First-principles data

Calculations on alpha-CdSO₄ (+3% biaxial strain in the (001) plane, other dimensions held) with DFT-PBE yield an energy relative to the unstrained structure of 9.784 meV atom⁻¹ and an average in-plane normal stress (+ tensile, − compressive) of 3.670 GPa. With DFT-PBE, we obtain for MoP (space group P63/mmc) (+1.5% uniaxial strain along [1-100]) an energy relative to the unstrained structure of 2.674 meV atom⁻¹ and a longitudinal stress in uniaxial tension (+) or compression (−) of 3.889 GPa. Calculations on ZrSnSSe₃ (space group P3m1) (+2% biaxial strain in the (0001) plane) with PBE+D3(BJ) yield an energy relative to the unstrained structure of 7.792 meV atom⁻¹ and an average in-plane normal stress (+ tensile, − compressive) of 2.499 GPa. Calculations on Sr2HfRuO6 (space group C2/m) (+4.5% biaxial strain in the (001) plane, other dimensions held) with MACE-MPA-0 (machine-learned potential) yield an energy relative to the unstrained structure of 54.48 meV atom⁻¹ and an average in-plane normal stress (+ tensile, − compressive) of 13.50 GPa. Calculations on ordered Ba₀.₅Ca₀.₅ZrO₃ (space group Imm2) (-0.75% uniaxial strain along [100]) with rigid-ion Morse (force field) yield an energy relative to the unstrained structure of 0.549 meV atom⁻¹ and a longitudinal stress in uniaxial tension (+) or compression (−) of -1.698 GPa. With rigid-ion Morse (force field), we obtain for tausonite (SrTiO₃) (-0.5% uniaxial strain along [001]) an energy relative to the unstrained structure of 0.165 meV atom⁻¹ and a longitudinal stress in uniaxial tension (+) or compression (−) of -0.878 GPa. Calculations on ordered Hg₀.₂₅Cd₀.₇₅S₀.₅Se₀.₅ (space group P3m1) (+2% biaxial strain in the (0001) plane, other dimensions held) with DFT-PBEsol yield an energy relative to the unstrained structure of 7.340 meV atom⁻¹ and an average in-plane normal stress (+ tensile, − compressive) of 2.325 GPa. Calculations on MnFe₂Co₂ (space group Fmmm) (+0.75% biaxial strain in the (001) plane) with MEAM (force field) (remark: doubtful: it relaxed to a cell whose proportions differ from the given one's by over 8%) yield an energy relative to the unstrained structure of 1.121 meV atom⁻¹ and an average in-plane normal stress (+ tensile, − compressive) of 2.057 GPa. With PET-OMat-S (machine-learned potential), we obtain for ScTaC₂ (space group P6₃/mmc) (-0.5% biaxial strain in the (11-20) plane) an energy relative to the unstrained structure of 0.774 meV atom⁻¹ and an average in-plane normal stress (+ tensile, − compressive) of -2.144 GPa. Calculations on a sheet of ordered In₀.₅Ga₀.₅S₀.₅Se₀.₅ (+3% biaxial strain in its plane) with DFT (LDA) yield an energy relative to the unstrained structure of 13.31 meV atom⁻¹ and an average in-plane stress (tensile positive) of 2.361 N/m. Calculations on ordered Ge₂.₅Si₀.₅N₄ (space group Pm) (-2% biaxial strain in the (100) plane) with DFT-PBEsol yield an energy relative to the unstrained structure of 11.01 meV atom⁻¹ and an average in-plane normal stress (+ tensile, − compressive) of -7.430 GPa. With DFT-PBEsol, we obtain for SrZrO₃ (space group Pnma) (+1.5% biaxial strain in the (001) plane) an energy relative to the unstrained structure of 5.056 meV atom⁻¹ and an average in-plane normal stress (+ tensile, − compressive) of 3.977 GPa. Calculations on SnSi7C8 (space group P3m1) (+2.25% shear strain between [11-20] and [0001]) with MACE-MPA-0 (machine-learned potential) yield an energy relative to the unstrained structure of 2.021 meV atom⁻¹ and a shear stress of 2.562 GPa. With DFT-PBEsol, we obtain for ordered W₀.₅Mo₀.₅Si₂ (space group P2) (+1.5% biaxial strain in the (001) plane) an energy relative to the unstrained structure of 7.511 meV atom⁻¹ and an average in-plane normal stress (+ tensile, − compressive) of 6.109 GPa. With DFT-PBEsol, we obtain for RuIn3 (space group P42/mnm) (+3.6% biaxial strain in the (001) plane, other dimensions held) an energy relative to the unstrained structure of 34.44 meV atom⁻¹ and an average in-plane normal stress (+ tensile, − compressive) of 6.982 GPa. Calculations on Au₂CuSn₃ (space group C2/m) (-2% uniaxial strain along [010]) with DFT-PBEsol (remark: doubtful) yield an energy relative to the unstrained structure of 0.861 meV atom⁻¹. Calculations on HfZr₂SnO₈ (space group Amm2) (+4.5% shear strain between [001] and [100]) with DFT-PBEsol yield an energy relative to the unstrained structure of 0.219 meV atom⁻¹ and a shear stress of 0.675 GPa. Calculations on anatase (TiO₂) (-1% biaxial strain in the (110) plane) with r2SCAN+rVV10 yield an energy relative to the unstrained structure of 2.056 meV atom⁻¹ and an average in-plane normal stress (+ tensile, − compressive) of -2.292 GPa. Calculations on LiSbS2 (space group C2/c) (-0.5% biaxial strain in the (100) plane) with DFT-PBEsol yield an energy relative to the unstrained structure of 0.300 meV atom⁻¹ and an average in-plane normal stress (+ tensile, − compressive) of -0.419 GPa. With DFT-PBEsol, we obtain for CuCd (space group Pm-3m) (+1% biaxial strain in the (001) plane) (remark: doubtful) an energy relative to the unstrained structure of 1.190 meV atom⁻¹. With SevenNet-l3i5 (machine-learned potential), we obtain for Si₉C (space group Imm2) (+2.25% shear strain between [001] and [010]) an energy relative to the unstrained structure of 1.740 meV atom⁻¹ and a shear stress of 1.351 GPa. With EAM (force field), we obtain for Pt₃NiCu₈ (space group Pmmm) (+1.5% uniaxial strain along [100]) an energy relative to the unstrained structure of 0.622 meV atom⁻¹ and a longitudinal stress in uniaxial tension (+) or compression (−) of 1.133 GPa. With Stillinger-Weber (force field), we obtain for a sheet of ordered W₀.₅Mo₀.₅Te₂ (+0.8% biaxial strain in its plane) an energy relative to the unstrained structure of 1.531 meV atom⁻¹ and an average in-plane stress (tensile positive) of 0.816 N/m. Calculations on ordered AlTe₀.₂₅Se₀.₅S₀.₂₅ (space group P3m1) (+0.75% shear strain between [1-100] and [0001]) with PET-OMAD-S+D3(BJ) (machine-learned potential) yield an energy relative to the unstrained structure of 0.020 meV atom⁻¹ and a shear stress of 0.064 GPa.